First-principles data

monoclinic GaAlO3 by the study of doping limits (r2SCAN, against HSE06's band edges) -> E_C − E_F at the n-type doping limit 0.25 eV, p-type pinning level E_pin − E_VBM 0.62 eV
CaMg9Si10As20 (C2) by the study of doping limits (r2SCAN, against HSE06's band edges) -> E_C − E_F at the n-type doping limit 0.57 eV, p-type pinning level E_pin − E_VBM 0.60 eV, minimum of the electron and hole doping limits 0.57 eV
terbium iridium selenide TbIrSe3 (Pnma) by the study of doping limits (r2SCAN+rVV10, against HSE06's band edges) -> E_C − E_F at the n-type doping limit 0.28 eV, p-type pinning level E_pin − E_VBM -0.33 eV
lithium magnesium nitride Li15Mg3N7 (P3m1) by the study of doping limits (r2SCAN, against HSE06's band edges) -> E_C − E_F at the n-type doping limit 1.63 eV, p-type pinning level E_pin − E_VBM 0.21 eV, minimum of the electron and hole doping limits 0.21 eV
Bi2GeO5 (Cmc21) by the study of doping limits (r2SCAN, against HSE06's band edges) -> E_C − E_F at the n-type doping limit 0.67 eV
Be2GeSiAs4 (I-4) by the study of doping limits (r2SCAN, against HSE06's band edges) -> E_C − E_F at the n-type doping limit -0.02 eV, p-type pinning level E_pin − E_VBM -0.40 eV